Computed values

compound; space group; system; functional; remark; result
GeSn2Ti3Zr3; P-62m; -; DFT (PBEsol); -; "DOS within ~0.2 eV of EF 0.529 states/eV per atom; arithmetic mean of the Voigt and Reuss shear moduli 67.74 GPa; E_VRH 172.3 GPa; C11 217.8 GPa; C12 76.31 GPa; C13 97.60 GPa"
FeO6Pb2Zn; R3; +3% uniaxial strain along [0001], other dimensions held; SOGGA; -; "DOS within ~0.2 eV of EF 0.252 states/eV per atom; spin polarization near EF -25.92 %; largest local magnetic moment (spin contribution) 3.701 μ_B"
Fe3Ga2Re3; Pmmm; -; r2SCAN-L; -; "DOS within ~0.2 eV of EF 0.718 states/eV per atom; spin polarization near EF -0.95 %; largest local magnetic moment (spin contribution) 2.474 μ_B"
CuMoRh4; I422; -; HSE06 hybrid DFT; -; DOS within ~0.2 eV of EF 0.682 states/eV per atom
Cr7Ge; Pm-3; -1% biaxial strain in the (111) plane; HSE06 hybrid DFT; -; "DOS within ~0.2 eV of EF 0.444 states/eV per atom; E_strained − E_unstrained 2.338 meV atom⁻¹; ⟨σ∥⟩ (tension positive) -3.298 GPa"
IrMnO4; P2/m; +2% biaxial strain in the (100) plane; mBEEF; doubtful; "DOS within ~0.2 eV of EF 0.353 states/eV per atom; spin polarization near EF 63.02 %; largest local magnetic moment (spin contribution) 3.085 μ_B"
1T-niobium(IV) selenide; -; -2.4% uniaxial strain along [11-20]; r2SCAN+D3(BJ); -; "DOS within ~0.2 eV of EF 0.548 states/eV per atom; average vF 4.894 10⁵ m/s; E_strained − E_unstrained 4.843 meV atom⁻¹; axial stress under uniaxial loading (tensile positive) -3.114 GPa"
AsSb2SeY4; P2/m; -; DFT (PBEsol); -; "DOS within ~0.2 eV of EF 0.246 states/eV per atom; arithmetic mean of the Voigt and Reuss shear moduli 45.76 GPa; E_VRH 113.8 GPa; polycrystalline Poisson's ratio ν (Hill average) 0.244; longitudinal wave speed cL in a polycrystal 4.735 km s⁻¹; polycrystalline transverse sound velocity 2.757 km s⁻¹"
CuLa2O6Pd; R-3; +3% biaxial strain in the (0001) plane; DFT-LDA; -; DOS within ~0.2 eV of EF 0.574 states/eV per atom
Mn3W5; I4/mmm; on the lattice of Fe5Mn3; r2SCAN meta-GGA; -; "DOS within ~0.2 eV of EF 0.739 states/eV per atom; arithmetic mean of the Voigt and Reuss shear moduli 198.9 GPa; E_VRH 536.1 GPa; C11 853.0 GPa; C12 450.9 GPa; C13 472.0 GPa"
Al2C2Cr3Hf; P3m1; -; TM; -; DOS within ~0.2 eV of EF 0.606 states/eV per atom
Se3Ta2; P21/m; +3% biaxial strain in the (001) plane; DFT (PBEsol); -; "DOS within ~0.2 eV of EF 0.408 states/eV per atom; E_strained − E_unstrained 15.65 meV atom⁻¹; ⟨σ∥⟩ (tension positive) 4.034 GPa"
AuRhSnTi; F-43m; -; LAK; -; "DOS within ~0.2 eV of EF 0.680 states/eV per atom; average vF 3.371 10⁵ m/s"
AlFe2Nb; P4/mmm; -; TPSS; -; "DOS within ~0.2 eV of EF 0.511 states/eV per atom; average vF 1.868 10⁵ m/s"
Pb2Se3; R-3c; -0.5% biaxial strain in the (0001) plane; TM; -; DOS within ~0.2 eV of EF 0.837 states/eV per atom
Te4V5; I4/m; -; DFT (PBEsol); -; "DOS within ~0.2 eV of EF 0.679 states/eV per atom; spin polarization near EF -5.62 %; largest local magnetic moment (spin contribution) 0.107 μ_B"
As4Ca2Co3; P4mm; -; BLYP; -; "DOS within ~0.2 eV of EF 0.488 states/eV per atom; spin polarization near EF 14.07 %; largest local magnetic moment (spin contribution) 0.514 μ_B"
ordered Ge0.8Si0.2C; R3m; -; HSE06 hybrid DFT; -; DOS within ~0.2 eV of EF 0.128 states/eV per atom
PrRhSi; P4/nmm; -; r2SCAN meta-GGA; doubtful: the cell isn't fully relaxed; "DOS within ~0.2 eV of EF 0.925 states/eV per atom; spin polarization near EF 52.95 %; largest local magnetic moment (spin contribution) 2.107 μ_B"
BaLaCoRuO6; I-4; -; r2SCAN meta-GGA; -; "DOS within ~0.2 eV of EF 0.249 states/eV per atom; spin polarization near EF -99.94 %; largest local magnetic moment (spin contribution) 2.750 μ_B"
D019 InNi3; -; at 4 GPa; r2SCAN meta-GGA; -; "DOS within ~0.2 eV of EF 0.834 states/eV per atom; spin polarization near EF -61.82 %; largest local magnetic moment (spin contribution) 0.317 μ_B"
GeInSc2Sr; I4mm; -; DFT (PBEsol); -; DOS within ~0.2 eV of EF 1.116 states/eV per atom
F6K2Li; P-62m; -; PBEsol+D3(BJ); -; DOS within ~0.2 eV of EF 1.806 states/eV per atom
AgTi2; I4/mmm; -; r2SCAN meta-GGA; -; "DOS within ~0.2 eV of EF 0.603 states/eV per atom; average vF 3.677 10⁵ m/s"